DFT results

formula, space group, case, functional, remark, result
WMoPt₃Al₇, No. 149, -, r2SCAN meta-GGA, -, electronic density of states near the Fermi level (within about 0.4 eV) 0.395 states/eV per atom
H₂MnFeO₄, No. 26, under 4 GPa, r2SCAN meta-GGA, -, electronic density of states near the Fermi level (within about 0.4 eV) 0.233 states/eV per atom; spin polarization around the Fermi energy -100 %; maximum atom-resolved spin moment 3.976 μ_B
In3B5As8, Pm, -, DFT-LDA, -, electronic density of states near the Fermi level (within about 0.4 eV) 0.256 states/eV per atom
PtNi₂, No. 65, -, WC, -, electronic density of states near the Fermi level (within about 0.4 eV) 1.491 states/eV per atom; spin polarization around the Fermi energy -40.96 %; maximum atom-resolved spin moment 0.679 μ_B
MnCoPtPd, No. 25, -1% axial strain in the [100] direction, DFT (PBE), -, electronic density of states near the Fermi level (within about 0.4 eV) 1.036 states/eV per atom; maximum atom-resolved spin moment 3.600 μ_B; E_strain 1.112 meV per atom; stress along the uniaxial loading direction (positive for tension) -2.417 GPa
Nb₃MoO₈, No. 21, -, DFT (PBEsol), -, electronic density of states near the Fermi level (within about 0.4 eV) 0.170 states/eV per atom
Mn₂Fe₃Pd₇, No. 69, at the lattice parameters of Mn₂Fe₃Ni₇, r2SCAN meta-GGA, doubtful: it relaxed to a cell whose proportions differ from the given one's by over 8%, electronic density of states near the Fermi level (within about 0.4 eV) 0.546 states/eV per atom; spin polarization around the Fermi energy -50.92 %; maximum atom-resolved spin moment 3.572 μ_B
Zr₂CN, No. 74, -, DFT-LDA, -, electronic density of states near the Fermi level (within about 0.4 eV) 0.256 states/eV per atom
klockmannite copper(II) selenide, -, +2% axial strain in the [0001] direction, rev-vdW-DF2, -, electronic density of states near the Fermi level (within about 0.4 eV) 0.324 states/eV per atom
RuIr2TaO8, Cmm2, -, LAK, -, electronic density of states near the Fermi level (within about 0.4 eV) 0.270 states/eV per atom; spin polarization around the Fermi energy 12.57 %; maximum atom-resolved spin moment 1.121 μ_B
Mn₃S₄, No. 227, -, RPBE, not the ground state, electronic density of states near the Fermi level (within about 0.4 eV) 0.667 states/eV per atom; spin polarization around the Fermi energy 28.38 %; maximum atom-resolved spin moment 4.053 μ_B
Sn2TiMo2S10, P-3m1, -, rVV10, -, electronic density of states near the Fermi level (within about 0.4 eV) 0.374 states/eV per atom
In₆SbBi₅, No. 25, "under biaxial strain of +2% in the (001) plane, other dimensions fixed", DFT (PBE), doubtful, electronic density of states near the Fermi level (within about 0.4 eV) 0.339 states/eV per atom
Al₅BN₃Sb₃, No. 8, under 3 GPa, DFT (PBEsol), doubtful, electronic density of states near the Fermi level (within about 0.4 eV) 0.206 states/eV per atom
Hf2TiN3, P2/m, -, DFT (PBE), -, electronic density of states near the Fermi level (within about 0.4 eV) 0.367 states/eV per atom
Ba₃Hf₂Te₇, No. 139, -, DFT (PBE), -, electronic density of states near the Fermi level (within about 0.4 eV) 0.156 states/eV per atom
Ru₄Pt₂NiAl₇, No. 99, under 4 GPa, DFT (PBEsol), -, electronic density of states near the Fermi level (within about 0.4 eV) 0.437 states/eV per atom
Nb₂TiVO₈, No. 35, -, r2SCAN meta-GGA, -, electronic density of states near the Fermi level (within about 0.4 eV) 0.328 states/eV per atom; spin polarization around the Fermi energy 69.65 %; maximum atom-resolved spin moment 1.784 μ_B
Mg14SnSb, Amm2, +2.4% biaxial strain in the (001) plane, DFT (PBEsol), -, electronic density of states near the Fermi level (within about 0.4 eV) 0.406 states/eV per atom; average of the two in-plane principal stresses (tension taken as positive) 1.535 GPa
iron germanium sulfide, No. 227, -, DFT (PBE), -, electronic density of states near the Fermi level (within about 0.4 eV) 0.491 states/eV per atom
NbW₂MoS₈, No. 156, ε_biax = -3% in the (0001) plane, GFN1-xTB (tight binding), -, electronic density of states near the Fermi level (within about 0.4 eV) 0.255 states/eV per atom; E_strain 20.05 meV per atom; average of the two in-plane principal stresses (tension taken as positive) -6.761 GPa
ZrTaNbN₃, No. 15, +0.5% axial strain in the [001] direction, DFT-LDA, -, electronic density of states near the Fermi level (within about 0.4 eV) 0.334 states/eV per atom; E_strain 0.326 meV per atom; stress along the uniaxial loading direction (positive for tension) 1.743 GPa
EuBi3, P4/mmm, "+1.5% biaxial strain in the (001) plane, other dimensions held", DFT (PBEsol), -, electronic density of states near the Fermi level (within about 0.4 eV) 1.168 states/eV per atom; maximum atom-resolved spin moment 6.812 μ_B
Hf₄ZrW₃C₈, No. 8, -, DFT (PBE), -, electronic density of states near the Fermi level (within about 0.4 eV) 0.257 states/eV per atom